First-principles data

At the r2SCAN meta-GGA level, a Ga atom (bonded to 4 O; 3.30 Å from the defect) at an O vacancy (charge +2; the missing O was bonded to 1 In, 1 Ga and 1 Zn; nearest metals Zn at 2.3 Å, In at 3.3 Å, Ga at 3.3 Å and In at 3.6 Å) in low-density a-InGaZnO4 (ρ = 4.75 g/cm³) (remark: such values missed their lab check; a learned potential made the glass; the sign means little, as η is near 1) shows a ⁷¹Ga C_Q of 33.1 MHz and a η_Q of 0.94.